Calculated properties

compound	symmetry	system	theory	remark	result
Rh	Fm-3m	randomly placed Ta atoms on Rh sites, 5.8 per 100 lattice sites, atoms at rest, averaged over directions	LDA + Kubo-Greenwood on PBEsol geometries	-	residual electrical resistivity 15.5 μΩ-cm; ρ_res/c (c = defect concentration) 2.7 μΩ cm per % of sites
In2O3 in the amorphous phase	-	11 non-hydroxyl O atoms (those within 4 Å of the defect) at interstitial H (charge -1; as a hydroxyl; nearest metals In at 2.5 Å, In at 2.7 Å, In at 2.8 Å, In at 2.9 Å and In at 2.9 Å)	r2SCAN meta-GGA	not checked against measurements; a learned potential made the glass; it may ionize in a larger cell; metals trap two of the electrons, and in HSE06 such forms are almost never as stable as charge +1; includes a lasting rearrangement of the glass; without the cell's charged background, about 0.2 eV higher per unit of positive charge	site-averaged initial-state O 1s CLBE shift relative to the same sites without the defect -0.07 eV
a Si vacancy with added 4 H near the interface of SiO2 on the polar faces of 4H-SiC	-	0.7 Å into the 4H-SiC from interface 1, the Si face, (0001), of 4H-SiC against SiO2	TASK	one site in one model; a metastable level in HSE06; a broken-symmetry spin state; its depth differs with its charge; the same calculation in HSE06 missed its lab check	position of the +2/+1 charge transition level relative to the valence-band maximum of 4H-SiC 0.45 eV
A-type La2O3	-	hafnium-vacancy pair (Hf_La–V_La), charge +1, spin 1/2, about C1 symmetry, nucleus: La with 7 O at 2.27 to 2.82 Å, 2.63 Å from the atom with the most spin	HSE06 hybrid DFT	a lower, rearranged state exists; the isotropic part lacks core polarization	isotropic HFCC for lanthanum-139 -10.6 MHz; b(¹³⁹La) (A∥ = a_iso + 2b) 0.82 MHz